PBEsol run on AgBS2 [#122] finished: c33 = 116.1 GPa, c44 = 11.17 GPa, maximum zone-centre phonon frequency ω_max of the modelled cell = 648.2 cm-1, VRH Poisson's ratio = 0.404, longitudinal sound velocity vl (polycrystalline) = 5.258 km s⁻¹, speed of sound (shear waves, polycrystal) = 2.107 km s⁻¹
rVV10 run on ZrTiSnS6 [R3] finished: c33 = 37.84 GPa, c44 = 8.77 GPa, VRH Poisson's ratio = 0.272